Simulation summary

According to r2SCAN meta-GGA, gold-197 Mössbauer spectra of hexagonal ScZrAu₂Ga₂ (space group P6̄m2, no. 187) has a quadrupolar splitting for Au of 2.07 mm/s, a principal EFG component Vzz at the Au site of 19.5 ×10²¹ V/m² and an electric field gradient asymmetry η at the gold nucleus of 0.00. According to G0W0 from PBE, tetragonal scheelite BiVO4 (space group I41/a) (on the r2SCAN structure) has a computed electronic band gap of 3.33 eV. At the r2SCAN meta-GGA level, monoclinic ZnInGaSe₂S₂ (space group C2, no. 5) shows a polaronic hole mass of 0.84 mₑ. According to r2SCAN+rVV10, the ML MoS₂/Rh(110) interface has a VL shift on addition of the two-dimensional layer of 0.416 eV. At the r2SCAN meta-GGA level, tetragonal Ta₂RuAu (space group I4/mmm, no. 139) shows a principal EFG component Vzz at the Ta site of 5.11 ×10²¹ V/m², a Ta quadrupolar coupling constant CQ (absolute value) of 392 MHz and a highest nuclear quadrupole resonance frequency of tantalum of 84.0 MHz. According to HSE06 + spin-orbit coupling, Zr2FePdBi2 (space group I-42d) has an intrinsic Seebeck coefficient at 600 K with DOS scattering of -678 uV/K and an intrinsic Seebeck coefficient at 900 K with DOS scattering of -457 uV/K. According to r2SCAN meta-GGA, monoclinic La₂IrAgIn (space group P2₁/m, no. 11) has a principal EFG component Vzz at the Ir site of -39.5 ×10²¹ V/m², an electric field gradient asymmetry η at the iridium nucleus of 0.75, an Ir quadrupolar coupling constant CQ (absolute value) of 780 MHz and a highest nuclear quadrupole resonance frequency of iridium of 425 MHz. According to r2SCAN with hybrid band edges, the a-Ti₀.₉Si₀.₁O₂/4H-SiC insulator-semiconductor interface (remark: a learned potential made the glass; this method failed a lab check: barrier for electrons) has an electron barrier height of -0.137 eV. At the r2SCAN + spin-orbit coupling level, monoclinic Re₂SbO₆ (space group C2/c, no. 15) (remark: The undoped crystal's own electrons and holes change the coefficient by 10 μV/K or more up to 10²¹ per cm³ at 300 K, up to 10²¹ at 600 K and up to 10²¹ at 900 K, and the second set's often at heavier doping and lower temperature too. Those values, of which some even have their sign reversed, hang on the overlap, and on giving electrons and holes the same relaxation time. r2SCAN can close a real gap. HSE06 gives these bands no gap) shows an intrinsic thermopower along the third most conductive direction at room temperature of -1 uV/K, an intrinsic thermopower along the third most conductive direction at 600 K of 3 uV/K and an intrinsic thermopower along the third most conductive direction at 900 K of 7 uV/K. According to r2SCAN meta-GGA, tetragonal Mg₄IrZn (space group I4/mcm, no. 140) has an Ir quadrupolar coupling constant CQ (absolute value) of 227 MHz and a highest nuclear quadrupole resonance frequency of iridium of 114 MHz. At the HSE06 + spin-orbit coupling level, monoclinic Ba₆Te₅Se (space group C2/m, no. 12) shows an intrinsic Seebeck coefficient at 900 K with DOS scattering of -458 uV/K. At the r2SCAN shifted to the HSE06 gap level, trigonal Rb₃Na(BO₃)₂ (space group P3̄m1, no. 164) shows an α at 589 nm (direct transitions only) of 32 per μm. According to r2SCAN+U, monoclinic SmVO₃ (space group P2₁/c, no. 14) has an elastic modulus c44 of 98.1 GPa, an elastic modulus c55 of 110 GPa, an elastic modulus c66 of 87.5 GPa, an elastic modulus c15 of 10.7 GPa, an elastic modulus c25 of -6.0 GPa and an elastic modulus c35 of 1.2 GPa. According to r2SCAN + spin-orbit coupling, monoclinic Mn(SO₄)₂ (manganese(IV) sulfate) (space group C2/m, no. 12) has a μ_orb of Mn (spins ∥ b) of -0.017 μ_B and an orbital magnetic moment of manganese with spins along [101] of -0.010 μ_B. According to r2SCAN+rVV10, monoclinic Pd(SO₄)₂ (space group C2/m, no. 12) (at 300 kelvin) has a median phonon mean free path for heat conduction of 16 nm, a median group velocity vg of the heat carriers of 2.7 km/s and a thermal-conductivity-weighted median phonon lifetime of 4.8 ps. At the r2SCAN meta-GGA level, a-Fe₀.₆₇Zr₀.₁₉Si₀.₁₄ (remark: a learned potential made the glass; the density missed its lab check) shows a Young's modulus of elasticity of 116.416 GPa, a mean coordination by solid-angle shells of 12.310 and a mean bond length by solid-angle shells of 2.694 Å.